r2SCAN+rVV10 predicts that the reconstructed hydroxylated (0001) surface of hexagonal La2O3, carrying OH groups, following adsorption of 3.3 HCl per nm² (surface area of 1.20 nm² per cell) (remark: a rebuilt layer, which a real surface needn't reach; from a provisional projection) has a pre-modification mean ICOHP of the back bonds to La that survive, at surface O that becomes bonded to 1 added H of -3.35 eV and a back-bond strength as mean ICOHP after modification, intact O–La bonds of surface O bonded to 1 added H of -2.33 eV.